DFT results

At the DFT-PBEsol level, InMnGaF6 [P312] shows a minimum optical phonon frequency ω_min at the Γ point (imaginary modes negative) of 55.22 cm^-1.

According to mBEEF, an Ir_Zr center in AlB2-type zirconium diboride (1 out of 8) has a D(E) averaged from about 0.4 eV below to about 0.4 eV above EF of 0.216 states/eV per atom.

At the DFT-r2SCAN level, a neutral Mo vacancy (8-fold site) in Mo5Cr4 [I4/mmm] (27-atom cell, Cr-rich) (remark: doubtful) shows a defect formation enthalpy ΔHf of 3.00 eV.

According to HSE03, HfTi₃CrN₄ [Cm] (remark: doubtful: it includes the strain energy of another functional's geometry) has a ΔE_mix vs. I4/m Ti₄CrN₄ and I4/m Hf₄CrN₄ of 22.92 meV atom⁻¹.

According to vdW-DF-cx, TaNb₂WS₈ [R3m] has a D(E) averaged from about 0.4 eV below to about 0.4 eV above EF of 0.529 states/eV per atom.

According to DFT-HSE06, KNaTeBr₆ [P312] (remark: doubtful) has a direction-averaged hole mass mh (harmonic mean) of 3.188 mₑ.

According to DFT (LDA), a P_C center (site 6 of 6) in GeSiC₃ [Cm] (1 out of 18) (remark: doubtful: it includes the strain energy of another functional's geometry) has a substitution energy of -0.60 eV.

At the HISS level, a (110)-oriented Co₂NiCu₂ surface [I4mm] (6.9 Å thin film) (remark: doubtful: the cells may be in different spin or electronic states, so their differences needn't come from the stated change) shows a D(E) averaged from about 0.2 eV below to about 0.2 eV above EF of 0.177 states/eV per atom, a spin polarization near EF of -3.91 % and a maximum local spin moment of 1.957 Bohr magnetons.

According to DFT-r2SCAN, a (100)-oriented Zr₂TiSi₂ surface [P4/mbm] (13.6 Å thin film) has a D(E) averaged from about 0.2 eV below to about 0.2 eV above EF of 0.960 states/eV per atom.

At the DFT-PBEsol level, a (11-20)-oriented Au₂SnBi surface [P-6m2] (6.7 Å thin film) shows an electron work function of 4.49 eV.

According to DFT-r2SCAN, an Oᵢ (q = 0) center in NbSn₅ [Pmma] (24-atom simulation cell) has a D(E) averaged from about 0.4 eV below to about 0.4 eV above EF of 0.415 states/eV per atom.

According to PET-MAD-S 1.6+D3(BJ) (machine-learned potential), a 2D sheet of ReSTe [P-1] (number of layers: 1) has a formation energy of -0.36 eV atom⁻¹.

According to PET-OMAD-S (machine-learned potential), Ag₃Al₂GaS₆ [P31m] has a G_Hill of 31.03 GPa, a polycrystalline Young's modulus (Hill) of 82.81 GPa, a maximum phonon frequency at Γ (simulation cell) of 418.1 cm^-1, a ΔE_mix vs. P3m1 AgAlS₂ and P3m1 AgGaS₂ of 0.252 meV atom⁻¹, a ν_VRH of 0.334 and a longitudinal sound velocity vl (polycrystalline) of 5.042 km s⁻¹.

At the WC level, a (100)-oriented germanium disulfide surface [Fdd2] (11.9 Å thin film) (remark: doubtful: it includes the strain energy of another functional's geometry) shows a surface energy γ of 0.37 J m-2.

According to PET-OMAD-S (machine-learned potential), a (101)-oriented YScAs surface [P4/nmm] (14.4 Å thin film) has a surface energy γ of 1.34 J m-2.

According to HSE12, a V_Pt (q = 0) center in IrPtGe₂ [P2₁/m] (32-atom simulation cell) has a D(E) averaged from about 0.4 eV below to about 0.4 eV above EF of 0.139 states/eV per atom.